DFT results

Ba3CrN3 (P63/m), B substituting for N, 1 in 12; DFT-HSE06; substitutional energy 3.67 eV
Ta4FeP (P4/mcc), W substituting for Ta, 1 in 16; r2SCAN+SOC; substitutional energy 0.56 eV
orthorhombic NaAuGe (Imm2), Pd_Au, 1/8 substitution; DFT-r2SCAN; substitutional energy 0.09 eV
tetragonal Zr2Pd2InSb (I-42d), Cu_Pd, 1/8 substitution; DFT-r2SCAN; substitutional energy 1.67 eV
monoclinic ordered Zr0.5Ti0.5Se2 (P2/m), W_Ti, 1/4 substitution; rVV10; substitutional energy 3.01 eV
La2RuNi3 (R-3m), Y substituting for La, 1 in 8; DFT-HSE06; substitutional energy -0.17 eV
Ta8Pt (Fmmm), Ti substituting for Ta (next to 8 Ta), 1 in 32; DFT-PBEsol; substitutional energy 0.13 eV
rhombohedral double perovskite Ba2BiTaO6, Al_Ta, 1/4 substitution; PET-OMat-S (machine-learned potential); substitutional energy 3.99 eV
rhombohedral Mg2Ni3B (R-3m), Al_Ni, 1/12 substitution; DFT-PBEsol; substitutional energy 0.07 eV
Fr2Na3I5 (C2/m), Mg substituting for Na (6-fold site), 1 in 9; DFT-HSE06 (remark: doubtful: it includes the strain energy of another functional's geometry); substitutional energy 2.31 eV
tetragonal Mo4GaSe8 (I-4m2), Te_Se (3-fold site), 1/16 substitution; DFT-r2SCAN (remark: doubtful: the cells may differ in a second way, such as a distortion that only some of them made, so their differences needn't come from the stated change); substitutional energy 0.80 eV
trigonal Cd2ZnSe3 (P31m), Te_Se (next to 3 Cd and 1 Zn), 1/18 substitution; DFT-r2SCAN; substitutional energy 0.67 eV
triclinic Bi4V2O11 (P-1), Mo_V, 1/4 substitution; DFT-HSE06 (remark: doubtful: the cell isn't fully relaxed); substitutional energy 2.63 eV
Ag2MnSnS4 (I-4), Bi substituting for Sn, 1 in 4; DFT-PBEsol (remark: doubtful); substitutional energy 1.08 eV
IrAsTe (P213), Se substituting for As, 1 in 8; optB88-vdW (remark: doubtful: it includes the strain energy of another functional's geometry); substitutional energy 0.68 eV
skippenite (Bi2Se2Te), Li_Bi, 1/14 substitution; r2SCAN+D3(BJ); substitutional energy 0.05 eV